Calculated properties

We ran PBE+D3(BJ) on BiSb3STe5 (Cm) (remark: doubtful: the gap is so narrow that the bands may be crossed or inverted) and found that its computed bandgap is 0.03 eV. When an AlB2P3(110) slab (Cmc21) (5.2 Å film) is calculated with PBE, the mean nearest-neighbor separation is 1.993 Å, the slab thickness between the outermost nuclei is 3.529 Å and the shortest interatomic contact is 1.897 Å. When bulk Te (hexagonal, P3121) is measured, the band gap is 0.33 eV. We ran HSE06 on the (0001) surface of Te (P3121) (4.0 Å film) and found that its computed bandgap is 0.00 eV. We ran PBE on a WMoSi4(100) slab (C2/m) (3.9 Å film) and found that its average DOS within approximately ±0.2 eV of the Fermi level is 1.127 states/eV per atom. When CoNi2Si6 (P-3m1) is calculated with PBE, the average DOS within approximately ±0.2 eV of the Fermi level is 0.206 states/eV per atom. Experiment gives Ge (Fd-3m) a bulk modulus of 76.8 GPa. We ran MACE-MPA-0 (machine-learned potential) on diamond-cubic Ge (Fd-3m) and found that its compression modulus is 74 GPa. When a MgCd2Zn2Te5(010) slab (Imm2) (6.7 Å film) is calculated with PBEsol, the ionization energy is 5.16 eV. When a neutral Se vacancy (next to 3 Pt) in TiPtSe4 (P-3m1) (24-atom cell, from the pure elements) is calculated with SCAN (remark: doubtful: it includes the strain energy of another functional's geometry), the E_f is 1.94 eV. We ran PBEsol on a diamond cubic Si(111) slab (Fd-3m) (9.5 Å film, hydrogen-capped) and found that its electron affinity χ is 3.76 eV. When FeAsS (P21/c) is measured, the band gap is 0.78 eV. We ran PBE on arsenopyrite FeAsS and found that its computed bandgap is 0.82 eV. We ran PBE on a Hf3O8(010) slab (Cmmm) (5.6 Å film) and found that its average DOS within approximately ±0.2 eV of the Fermi level is 1.079 states/eV per atom. We ran r2SCAN on a MgSnO2(010) slab (P21/m) (5.3 Å film) and found that its computed Eg (direct) is 1.745 eV. When a FeNiSi2(100) slab (P21) (8.9 Å film) is calculated with PBE (remark: doubtful), the mean nearest-neighbor separation is 2.324 Å, the slab thickness between the outermost nuclei is 7.301 Å and the shortest interatomic contact is 2.288 Å. We ran LDA on a neutral missing Te atom in a sheet of WTe2 (36-atom cell) (remark: doubtful) and found that its ionization energy is 4.87 eV. We ran HSE06 on BaBiO2Br (I4mm) and found that its computed Eg (direct) is 3.544 eV. When Pb2TeSe (P4/mmm) is calculated with GFN1-xTB (tight binding), the volume per atom is 28.3 Å³ per atom. When a NiAs-type CrTe(11-20) slab (4.0 Å film) is calculated with LDA, the total magnetic moment per atom is 1.57 Bohr magnetons per atom. We ran PBE on Ca4PAsI2 (C2/m) and found that its compression modulus is 32 GPa. When a 2D form of PdTa2S3Se3 is calculated with r2SCAN, the average DOS within approximately ±0.4 eV of the Fermi level is 0.125 states/eV per atom. We ran r2SCAN on Cd3In (Pm-3m) and found that its lattice parameter a is 4.499 Å, its ρ_calc is 8.245 g cm⁻³, its mean nearest-neighbor separation is 3.181 Å and its average distance from Cd to its 12 nearest neighbors is 3.181 Å. When an AlB2P2As(11-20) slab (P3m1) (6.7 Å film) is calculated with PBEsol, the surface energy is 0.84 J/m2. Measurements on bulk ZnS (sphalerite, F-43m) find a band gap of 3.6 eV. When a cubic ZnS(110) slab (5.7 Å film) is calculated with HSE06@PBE, the computed Eg (direct) is 3.649 eV. When a S dopant on a Br site in Na4PBr (R-3m) (1 in 4) is calculated with r2SCAN (remark: doubtful: the moment doesn't fit the electron count, so bands are partly filled on this k-mesh), the total spin moment ms of the cell is 0.748 μ_B and the maximum local spin moment is 0.096 μ_B. When the (010) surface of TaW (Cmmm) (13.9 Å film) is calculated with PBE, the mean nearest-neighbor separation is 2.760 Å, the slab thickness between the outermost nuclei is 11.58 Å and the shortest interatomic contact is 2.699 Å.